Q: What does MACE-MPA-0 (machine-learned potential) give for trigonal NiPdCo [P3m1, no. 156] (remark: without LO-TO splitting)?
A: The highest zone-center phonon frequency is 253 cm-1.

As measured, CrSi (P213) has a formation enthalpy of -53.3 kJ/mol (298 K, Knudsen effusion mass spectrometry).
Q: What does LDA give for CrSi [P213] (remark: doubtful: it includes the strain energy of another functional's geometry)?
A: The formation energy is -0.31 eV/atom.

Q: What does revPBE give for tetragonal BaSi2 [I41/amd, no. 141]?
A: The density of states within about 0.2 eV of the Fermi level is 0.336 states/eV per atom.

Task: estimate the MACE-MPA-0 (machine-learned potential) result for monoclinic TiSc2SiO7 [Cm, no. 8].
Answer: shear modulus (Hill average) 58.26 GPa, Young's modulus (Hill average) 153.2 GPa, Poisson's ratio (Hill average) 0.314, longitudinal speed of sound in a polycrystal 8.057 km/s, transverse speed of sound in a polycrystal 4.193 km/s and elastic Debye temperature 599.4 K

In the lab, BaO (Fm-3m) shows a longitudinal speed of sound of 4.523 km/s (rock salt, 298 K, adiabatic, Hill average of single-crystal constants, ultrasonic pulse), a transverse speed of sound of 2.43 km/s (rock salt, 298 K, adiabatic, Hill average of single-crystal constants, ultrasonic pulse) and a Debye temperature of 320 K.
Q: What does PBE give for rock-salt BaO [Fm-3m]?
A: The longitudinal speed of sound in a polycrystal is 4.538 km/s, the transverse speed of sound in a polycrystal is 2.558 km/s and the elastic Debye temperature is 301.8 K.

Task: estimate the WC result for the monoclinic AlGaInP3 (010) surface [Cm, no. 8] (film 8.0 angstroms in thickness).
Answer: ionization energy 5.34 eV

Q: What does HSE06@PBE give for a nanosheet of monoclinic SnZrSSe3 [Cm, no. 8] (1-layer-thick film)?
A: The calculated band gap is 1.60 eV.

Task: estimate the HSEsol result for Sc2InAlO6 [R3].
Answer: calculated widest gap near the Fermi level 5.412 eV and calculated gap between filled and empty levels 5.412 eV

Q: What does LDA give for Se(Cl) in a sheet of VOCl (doped with 25% selenium) (remark: doubtful)?
A: The work function is 5.11 eV.

Task: estimate the PBEsol result for V(Mo)^{0} in hexagonal MoTiLa2N4 [P-6m2, no. 187] (supercell size: 32 atoms, reference: pure elements).
Answer: formation energy 5.41 eV

Q: What does WC give for monoclinic Ti2HfSiO8 [Pm, no. 6]?
A: The shear modulus (Hill average) is 119.3 GPa, the Young's modulus (Hill average) is 306.4 GPa and the Poisson's ratio (Hill average) is 0.284.

Task: estimate the PET-OMat-S (machine-learned potential) result for L12 Ni3Pt [Pm-3m].
Answer: formation energy -0.07 eV/atom

Task: estimate the r2SCAN result for Li(i)^{0} in anti-Ruddlesden-Popper Ca4Sb2O [I4/mmm, no. 139] (supercell of 35 atoms).
Answer: calculated widest gap near the Fermi level 1.273 eV and calculated gap between filled and empty levels 0.000 eV

Task: estimate the PBEsol result for B(C) (site 4 of 4) in rhombohedral Si3C2 [R3m, no. 160] (doped with 6.25% boron) (remark: doubtful).
Answer: lattice constant c 42.46 Å

Q: What does LAK give for tetragonal MgNa2S2 [P-4m2, no. 115]?
A: The volume is 24.1 Å³/atom.

Task: estimate the PBE+D3(BJ) result for a neutral C interstitial in nevskite (BiSe) [P-3m1] (36-atom cell).
Answer: largest shift of a host atom 0.699 Å

Task: estimate the r2SCAN result for P(Ru)^{0} in trigonal RuZrP [P31m, no. 157] (supercell size: 27 atoms, reference: pure elements).
Answer: formation energy 1.31 eV

Task: estimate the r2SCAN result for Cl(C) (site 2 of 2) in hexagonal AlNb6SiC4 [P-6m2, no. 187] (1 in every 16 substituted).
Answer: density of states within about 0.4 eV of the Fermi level 0.386 states/eV per atom

In experiments on Hf0.5Ti0.5O2 (orthorhombic, Pbcn), the optical gap is 3.42 eV (nanostructure, nanocrystalline sputtered film, allowed indirect transition, optical transmission).
Task: estimate the HSE06 result for the tetragonal ordered Hf0.5Ti0.5O2 (100) surface [I-4m2, no. 119] (film 7.8 angstroms in thickness).
Answer: calculated band gap 4.70 eV

Q: What does r2SCAN+D3(BJ)-ATM give for a sheet of MoS2?
A: The electron affinity is 4.38 eV.

Task: estimate the PET-OMat-S (machine-learned potential) result for orthorhombic Al2InP2As [Imm2, no. 44].
Answer: shear modulus (Hill average) 38.17 GPa, Young's modulus (Hill average) 96.73 GPa, Poisson's ratio (Hill average) 0.267, Vickers hardness (empirical estimate) 5.764 GPa, longitudinal speed of sound in a polycrystal 5.760 km/s and transverse speed of sound in a polycrystal 3.248 km/s

Q: What does HSE06@PBE give for a nanosheet of hexagonal SnSSe [P63mc, no. 186] (2L)?
A: The calculated smallest direct gap is 1.761 eV.

Task: estimate the PBE result for Sn2GeSiO8 [Pmmm].
Answer: mean electron effective mass 0.21 m_e

Task: estimate the PBE result for the tetragonal AlNiPdMn (110) surface [P4mm, no. 99] (film 8.3 angstroms in thickness).
Answer: density of states within about 0.2 eV of the Fermi level 0.470 states/eV per atom, spin polarisation near the Fermi level -8.12 % and largest spin moment on one atom 3.875 μB

Q: What does PBEsol give for the (110) surface of LaTaN2O [Fmmm] (8.4 Å film)?
A: The electron affinity is 3.61 eV.

Q: What does LDA give for a (100) film of WGeSi (about 8 Å thick, with Ta for the outermost Ge)?
A: The work function is 4.63 eV.

Experimentally, the (0001) surface of Ru (P63/mmc) has a work function of 5.4 eV (hcp, single crystal, (0001) face).
Task: estimate the PBE result for the Ru (0001) surface (film 17.0 angstroms in thickness).
Answer: work function 4.97 eV

Q: What does r2SCAN0 give for monoclinic Al5GeH18 [Cm, no. 8] (middle one of the dopant pairs)?
A: The calculated widest gap near the Fermi level is 2.706 eV and the calculated gap between filled and empty levels is 2.706 eV.

Q: What does LDA give for monoclinic ordered SnS0.5Se1.5 [C2/m, no. 12]?
A: The volume is 23.9 Å³/atom.

Q: What does r2SCAN+D3(BJ)-ATM give for As substituting for Se (site 2 of 3) in In2Ga2SSe3 [P3m1] (16.7% As)?
A: The calculated gap between filled and empty levels is 0.000 eV.

Task: estimate the rev-vdW-DF2 result for Ge(P) in orthorhombic BPS4 [I222, no. 23] (25% Ge-doped, under +2.4% (001) epitaxial strain).
Answer: lattice constant a 5.394 Å, lattice constant b 5.733 Å, mean distance from the doped site to its 4 nearest neighbours 2.227 Å and change in volume per atom 0.249 %

Task: estimate the PBE+D3(BJ) result for I(Se) in trigonal Sn3S4Se2 [P-3m1, no. 164] (doped with 12.5% iodine).
Answer: lattice constant a 3.737 Å, lattice constant c 17.95 Å, mean distance from the doped site to its 3 nearest neighbours 3.035 Å and change in volume per atom 2.571 %